Computed values

Formula, Symmetry, Method, Remark, Result
ruthenium silver oxide RuAgO4, "I-4, tetragonal", r2SCAN, doubtful: it relaxed to a cell whose proportions differ from the given one's by over 8%, frequency of the lowest Γ-point optical mode (negative values denote imaginary frequencies) 66.26 cm^-1
Sr4P2BrI, R-3m, PBEsol, -, frequency of the lowest Γ-point optical mode (negative values denote imaginary frequencies) 39.49 cm^-1; average high-frequency dielectric constant 5.801; n_∞ (orientational average) 2.409